Computed values

* V3TaN in Pm-3m: HSE atomic volume 12 Å³/atom
* Au2Sc2SeS3 in Cm: HSE min. optical phonon freq. at Γ (imag. as negative) 48.30 cm-1
* Ba2SrCl6 in P-62m, +1.5% shear strain between [1-100] and [0001]: r²SCAN+D3(BJ)-ATM energy relative to the unstrained structure 0.419 meV per atom, shear stress 0.325 GPa
* Cs2HgSiSe4 in I-42m: PBEsol+D3 atomic volume 30 Å³/atom
* stannite Cu2CdSnSe4 in I-42m: DFT-LDA min. optical phonon freq. at Γ (imag. as negative) 47.21 cm-1
* chalcopyrite BeSiN2: GGA-PBEsol compression modulus 230 GPa
* Ba4ZrSnO8 in Cmmm: r²SCAN Γ-point frequency of the computational cell's topmost phonon branch 751.2 cm-1
* Ga5N4As in Imm2: DFT-LDA average DOS within approximately ±0.2 eV of the Fermi level 0.060 states/eV per atom
* Ga2AlNP2 in Imm2, at a pressure of 2 GPa: rSCAN theoretical E_g (direct) 0.819 eV
* Ta2Ni4Al5Ge in I4/mmm: r²SCAN mass density 8.334 g/cm³, mean NN distance 2.538 Å, length of lattice vector a 4.000 Å, c 20.03 Å, average distance from Al to its 4 nearest neighbors 2.489 Å, average distance from Ge to its 4 nearest neighbors 2.471 Å
* WTiSi3C5 in P3m1, under uniaxial strain of -0.8% in the [11-20] direction: GGA-PBEsol min. optical phonon freq. at Γ (imag. as negative) 66.93 cm-1
* InGaAl2N4 in C2/m: HSE minimum first-shell coordination distance d_min of N 2.008 Å, maximum first-shell N–neighbour separation r_max 2.232 Å